{"formula": "LaPt4Ga", "sg": "Cmmm", "xc": "r²SCAN", "permittivity at 633 nm (ε1)": -4.6, "permittivity at 633 nm (ε2)": 21}